- dissociation of adsorbed CH3C(CH3)NH into adsorbed CH3C(CH2)NH and H on the Hf/N-terminated HfN(100) surface: harmonic transition-state theory on RPBE//rev-vdW-DF2 (remark: the barrier may be far too high, as the path may not begin at the reactant's lowest pose) log10 of the forward rate constant in s⁻¹ at 200 °C 5.5, log10 of the forward rate constant in s⁻¹ at 300 °C 7.0, log10 of the forward rate constant in s⁻¹ at 400 °C 8.0, log10 of the reverse rate coefficient in s⁻¹ per surface site at 300 °C, for unit coverages of the reacting species 0.9, log10 of the reactive sticking coefficient at 300 °C -3.6
- reaction AlH3(N(CH3)3)* → AlH2(N(CH3)3)* + H* on Al/Ni-terminated NiAl(110) precovered with 0.6 iPr-amd per nm², 1.64 nm² cell, iPr-amd: N,N'-diisopropylacetamidinate: r2SCAN+rVV10//rev-vdW-DF2 (remark: the same calculation in rev-vdW-DF2 missed its lab check on clean surfaces' barriers) forward activation barrier from the adsorbed reactant 0.07 eV, apparent activation barrier, referenced to the gas-phase reactant -2.19 eV
- wurtzite GaN (space group P63mc), Sr on Ga's site, charge 0, spin 1/2, about Cs symmetry, nucleus: N with 3 Ga at 1.96 to 1.98 Å and 1 Sr at 2.32 Å, with the most spin: PBEsol on HSE06 geometries isotropic part of the nitrogen-14 hyperfine tensor 16.9 MHz, ¹⁴N anisotropic hyperfine constant b (A∥ = a + 2b) 23.6 MHz, ¹⁴N NQCC 1.19 MHz, integrated spin magnetization in the atom's Voronoi volume 0.504 electrons
- unpassivated (110) face of rutile-structured SnO2, ordered monolayer of the carboxylic acid C12H25NO2 (R-COOH → RCOO* + H*, R = 11-aminoundecyl, H* on a surface anion), surface density 2.33 molecules per nm², 1 in each cell: r2SCAN+rVV10 on rev-vdW-DF2 geometries (remark: this kind of calculation missed its lab check; sensitive to the slab's thickness; such changes were mostly too negative) work function shift ΔΦ on coating (vacuum-level step, excluding band bending) -2.55 eV
- rutile TiO2 (space group P42/mnm), Tc on Ti's site, charge +2, spin 1/2, about C2 symmetry, nucleus: Ti with 6 O at 1.87 to 2.04 Å, 3.04 Å from the atom with the most spin, mean of 2 alike: DD-PBE0 on HSE06 geometries integrated spin magnetization in the atom's Voronoi volume 0.010 electrons
- zinc-blende ZnSe (space group F-43m), P on Se's site, charge -1, Td symmetry, local vibrational mode: the only one, 3-fold degenerate: HSE06 at r2SCAN's lattice harmonic wavenumber for a supercell of 64 lattice sites with single-k-point sampling 374 1/cm
- HCOOH* → CHOH* + O* over Mo(110) carrying 1.1 PhMe/nm², simulation cell of 1.75 nm² in the surface plane: harmonic transition-state theory on r2SCAN+rVV10//rev-vdW-DF2 (remark: the same calculation in rev-vdW-DF2 missed its lab check on clean surfaces' barriers; any barrier to entering the layer is left out) log10 γ (reaction probability per gas-phase collision with the surface, no blocking by the layer, 300 °C) 0.0
- free-standing HfO2 slab (parent phase: monoclinic P21/c, orientation: (001), cation layers: 6), 2×1 cell, bare, 1 Zr_Hf per 53 Å² cell, dopants in the middle layers: one-shot HSE06 on r2SCAN+rVV10 orbitals and geometries (remark: not checked against measurements) solution energy (taking up monoclinic ZrO2 and giving off monoclinic HfO2) -0.001 eV per Zr